AgPbO2 (R-3m) / DFT-r2SCAN / magnetization M: 0.0 μ_B/atom
Al2H3F3 (P1) / DFT-r2SCAN / magnetization M: 0.0 μ_B/atom
RbK₂InBi₂ (#72) / r2SCAN+rVV10 / magnetization M: 0.0 μ_B/atom
YIrCu (#74) / MS2 / magnetization M: 0.0 μ_B/atom
SrCu4Sn2 (I4/mcm) / DFT-r2SCAN / magnetization M: 0.0 μ_B/atom
Zn₄H₂SCl₄ (#82) / DFT-HSE06 / magnetization M: 0.0 μ_B/atom
Rb₃Bi₂As₅ (#76) / r2SCAN+rVV10 / magnetization M: 0.0 μ_B/atom
niobium(IV) oxide (NbO₂) (#14) / r2SCAN+rVV10 / magnetization M: 0.0 μ_B/atom
K₃Na₃CaMn₁₂Ga₄As₁₂Te₄ (#164) / DFT-r2SCAN / magnetization M: 0.0 μ_B/atom
Na₂BeSe₂ (#72) / r2SCAN+rVV10 / magnetization M: 0.0 μ_B/atom
FeSi-type osmium monosilicide (#198) / DFT-r2SCAN / magnetization M: 0.0 μ_B/atom
PoCO₃ (#160) / rev-vdW-DF2 / magnetization M: 0.0 μ_B/atom
PbSb2O6-type strontium metaantimonate (#162) / DFT-r2SCAN / magnetization M: 0.0 μ_B/atom
Au₄Sn (#166) / r2SCAN+rVV10 / magnetization M: 0.0 μ_B/atom
Hg₂PoSe (#59) / r2SCAN+rVV10 / magnetization M: 0.0 μ_B/atom
CsMg6Al5Te14 (P1) / r2SCANh / magnetization M: 0.0 μ_B/atom
Sr₂Sc₂Ta₃Fe₂Co₂Sb₅S₂ (#119) / DFT-r2SCAN / magnetization M: 0.0 μ_B/atom
FePtSb₂Te₂ (#4) / DFT-r2SCAN / magnetization M: 0.0 μ_B/atom
HfTiNb3Tc (P4mm) / DFT-PBEsol / magnetization M: 0.0 μ_B/atom
Ti₂Ag₅B₂ (#59) / DFT-r2SCAN / magnetization M: 0.0 μ_B/atom
Bi₂O(SeO₄)₂ (#2) / DFT-r2SCAN / magnetization M: 0.0 μ_B/atom
Sc₂Ga₃HO₆F (#10) / DFT-r2SCAN / magnetization M: 0.0 μ_B/atom
GeAsTe3 (R3m) / r2SCAN+rVV10 / magnetization M: 0.0 μ_B/atom
Ag₃Sn₂Ge₃P₆ (#217) / r2SCAN+rVV10 / magnetization M: 0.0 μ_B/atom
TlCuZrSe₃ (#63) / r2SCAN+rVV10 / magnetization M: 0.0 μ_B/atom
PbRh₂O₄ (#11) / DFT-r2SCAN / magnetization M: 0.0 μ_B/atom
MgBe2O3 (Cmc21) / DFT-HSE06 / magnetization M: 0.0 μ_B/atom
AgMgBeAlTe₄ (#82) / r2SCAN+rVV10 / magnetization M: 0.0 μ_B/atom
RhPdIn₂ (#225) / r2SCAN+rVV10 / magnetization M: 0.0 μ_B/atom
Ag₂ScIrO₄ (#162) / DFT-HSE06 / magnetization M: 0.0 μ_B/atom
WCo₂ (#139) / DFT-r2SCAN / magnetization M: 0.0 μ_B/atom
Ca₉MnO₈(AsO₄)₂ (#166) / r2SCAN+U+rVV10 (remark: the magnetic order is undecided) / magnetization M: 0.1 μ_B/atom